Computed values

With HSE06+D3(BJ), we obtain for TlIn$_3$H$_4$Se$_4$ (P1) a cell volume per atom of 23.3 A^3/atom.

With optB88-vdW, we obtain for Sn$_3$TiS$_2$Se$_3$ (P3m1) a cell volume per atom of 25.5 A^3/atom.

With CHGNet 0.3.0 (machine-learned potential), we obtain for lithium cadmium chloride (LiCdCl$_3$) (Pm$\bar{3}$m) a cell volume per atom of 28.7 A^3/atom.

With LDA, we obtain for H8PNF2 (F-43m) a formation energy of -0.93 eV atom⁻¹.

With r2SCAN+rVV10, we obtain for Hf3SnSe5Te3 (P3m1) a cell volume per atom of 27.6 A^3/atom.

Calculations on MoPt5 (Cmmm) with HSE06 yield a calculated bandgap energy of 0.00 eV.

Calculations on BSeF (Amm2) with rVV10 yield a cell volume per atom of 19.4 A^3/atom.

Calculations on AgGaSTe (I2$_1$2$_1$2$_1$) with r2SCAN yield a largest normal-mode wavenumber at the simulation cell's Brillouin-zone center of 322.3 cm^-1.

With PET-OMat-S (machine-learned potential), we obtain for Zr4GeSi (I422) a shear modulus (VRH average) of 86.15 GPa, a VRH-averaged elastic modulus E of 209.2 GPa, an elastic tensor component C$_{11}$ of 221.4 GPa, an elastic tensor component C$_{12}$ of 66.32 GPa, an elastic tensor component C$_{13}$ of 74.90 GPa and an elastic tensor component C$_{33}$ of 223.1 GPa.

With r2SCAN, we obtain for sodium cadmium gallium selenide (NaCd$_2$GaSe$_4$) (Pmn2$_1$) a formation energy of -0.88 eV atom⁻¹.

With PET-MAD-S 1.6 (machine-learned potential), we obtain for GaAlB2Sb4 (Cm) a lowest Γ-point phonon frequency excluding acoustic modes (imaginary reported as negative) of 61.08 cm^-1.

With SevenNet-0 (machine-learned potential), we obtain for DyTi2Co2 (I4/mmm) (+1.5% uniaxial strain along [100]) (remark: doubtful: it relaxed to a cell whose proportions differ from the given one's by over 8%) a total energy per atom referenced to zero strain of 1.039 meV atom⁻¹ and a longitudinal stress in uniaxial tension (+) or compression (−) of 1.329 GPa.

With PET-OMat-S (machine-learned potential), we obtain for Ca$_2$SiSe$_2$S$_2$ (Cc) an aggregate shear-wave velocity V$_S$ of 2.338 km s⁻¹ and a θ$_D$ from the mean sound velocity of 264.9 K.

With HSE06, we obtain for Rb$_2$Li$_2$TeSe (Imma) a cell volume per atom of 29.7 A^3/atom.

Calculations on FeRhPt4 (Amm2) with HISS (remark: doubtful) yield a cell volume per atom of 14.7 A^3/atom.

Calculations on lutetium zirconium nitride (LuZrN$_2$) (R$\bar{3}$m) with optB86b-vdW yield a formation energy of -2.04 eV atom⁻¹.

With HSE06+D3(BJ), we obtain for C$_6$N$_6$O$_3$ (P6$_3$/m) (pressure: 4 GPa) a calculated bandgap energy of 3.25 eV.

Calculations on wurtz-stannite Ag$_2$CdSiS$_4$ with PET-OMat-S (machine-learned potential) yield a bulk modulus of 54 GPa.

Calculations on Hf2RuCu (P4/mmm) with PBEsol yield a cell volume per atom of 16.5 A^3/atom.

With PBEsol+D3(BJ)-ATM, we obtain for BeCdO2 (Pmn21) (remark: without LO-TO splitting) a highest-frequency Γ mode without LO–TO splitting of 833 cm^-1.

Calculations on B-Ta$_2$O$_5$ ((001) in-plane biaxial strain of -1.5%) with PBEsol yield a total energy per atom referenced to zero strain of 4.686 meV atom⁻¹ and a mean in-plane stress σ$_∥$ (positive = tensile) of -4.229 GPa.

With HSE06, we obtain for potassium lithium cadmium oxide (KLiCdO$_2$) (C2/m) a calculated direct band gap of 2.659 eV.

With r2SCAN+D3(BJ), we obtain for Cr2S3Se (P3m1) (at 6 GPa) an a-axis lattice constant of 3.033 Å, a c-axis lattice parameter of 11.50 Å, a ρ of 5.059 g/cm³, a mean nearest-neighbor separation of 2.279 Å, a shortest Cr–X distance (X in the first shell) of 2.252 Å and a maximum first-shell Cr–neighbour separation r$_{max}$ of 2.374 Å.

With PBEsol, we obtain for V2Nb2CN3 (Pmm2) a bulk modulus of 326 GPa.